First-principles data

| Compound | Space group | System | Functional | Remark | Result | expt. |
|---|---|---|---|---|---|---|
| Sc$_{3}$LiAl$_{2}$ | P4/mmm, no. 123 | - | HSE06 | - | Voigt–Reuss–Hill shear modulus 41.07 GPa; polycrystalline Young's modulus (Hill) 99.19 GPa; C11 90.65 GPa; C12 41.00 GPa; C13 44.93 GPa; C33 69.06 GPa | - |
| In$_{2}$Ga$_{2}$P$_{3}$As | P$\bar{4}$m2, no. 115 | - | HSE12s | without LO-TO splitting | ω$_{max}$(Γ) 364 cm⁻¹ | - |
| RbKZn2P2 | P-3m1 | - | r2SCAN | - | theoretical bandgap energy 1.21 eV | - |
| AgAlSe2O8 | C2/m | - | r2SCAN | - | wavenumber of the lowest-lying optical phonon at the Brillouin zone centre (negative if imaginary) 47.92 cm⁻¹; mean high-frequency relative permittivity 3.093; n$_{∞}$ (orientational average) 1.759 | - |
| zinc-blende cadmium telluride | - | P = 2 GPa | AM05 | - | theoretical direct band gap 0.761 eV | CdTe (F-43m) at ambient pressure: band gap = 1.44 eV (298 K) |
| In$_{3}$AlN$_{2}$SbP | Cm, no. 8 | - | r2SCAN | - | ΔE$_{f}$ -0.10 eV/atom | - |
| Al$_{8}$Cu$_{3}$Ir | P422, no. 89 | - | LDA | - | ΔE$_{f}$ -0.31 eV/atom | - |
| rhombohedral graphite (C) | R-3m | at 1.5 GPa | optB88-vdW | - | wavenumber of the lowest-lying optical phonon at the Brillouin zone centre (negative if imaginary) 854.7 cm⁻¹ | - |